AuNi₄Tm (F-43m, #216); r2SCAN meta-GGA (remark: 4f levels left out); calculated Eg 0.00 eV
tetragonal F₆KSb (P4₂/mcm, #132); r2SCAN meta-GGA; volumetric mass density 3.43 g cm⁻³; E_compound − E_competing phases -241 meV per atom; cohesion energy 3.86 eV per atom [observed: F6KSb (cubic, Ia-3): density = 3.457 g/cm³]
Sr2Nb2O7 (Imma); r2SCAN meta-GGA; net magnetic moment μ 0.00 Bohr magnetons per atom
GaSb:Be ([Be] = 10^18.83 cm⁻³, growth temperature 400 °C, anion share 0.6); our DFT code (r²SCAN) (remark: an upper limit); base-10 logarithm of the compensating charge per cubic centimeter 12
CuIn₂Se₄Tl (R3m, #160); r2SCAN meta-GGA; net magnetic moment μ 0.00 Bohr magnetons per atom
RuSn (P6/mmm); r2SCAN meta-GGA; atomic volume 19.7 Å^3/atom
LaPtSi3 (I4mm), (100) surface; r2SCAN meta-GGA; work function φ 3.88 eV
CoGaGe₂La(100) surface (I4mm, #107); RPBE; RPBE-calculated hydrogen adsorption energy ΔE_H* -0.27 eV
F₃HgK (Pmma, #51); r2SCAN meta-GGA; net magnetic moment μ 0.00 Bohr magnetons per atom
CaSc₂Si₂Th (P4/nmm, #129); DFT (PBEsol); atomic volume 23.4 Å^3/atom
GaP with 1.2×10¹⁵ cm⁻³ Cd at +0.52% strain; VASP (PBEsol); Eb 58.6 meV; square root of the mean-square radius 2.01 nm
Cd₄Pt₄Si (Cmmm, #65); r2SCAN meta-GGA; volumetric mass density 13.37 g cm⁻³; E_compound − E_competing phases 118 meV per atom; cohesion energy 3.91 eV per atom; electronic density of states at the Fermi level N(EF) 0.27 per eV per atom
Si(111)–CN (ε = −1%); VASP (PBE); energy change upon grafting 0.114 eV per site; ionization energy I 8.84 eV; electron affinity (EA) 8.36 eV
AcAlO₃ (Pm-3m, #221), compare: mixture; LDA against the same mixture; formation energy with respect to competing phases (LDA) -158 meV per atom
Ac₂AuSi(111) surface (Amm2, #38); r2SCAN meta-GGA; E_surf 0.75 J/m2
Zn-doped Ge (10^15.4 cm⁻³) grown at 700 °C; VASP (PBEsol); log10 of the p-type carrier density in 1/cm³ 18.78; acceptor ionization energy EA 0.0184 eV; supersaturation Δμ -1.19 eV